Calculations on SrPb5Te6 in No. 12 (P = 1.5 GPa) with PET-OMat-S (machine-learned potential) yield a mean atomic volume of 34.7 Å^3/atom.
With r²SCAN, we obtain for BaAgZnAs2 in No. 119 (fixed BaCuZnAs2 cell) a bulk resistivity at room temperature of 51.3 μΩ-cm.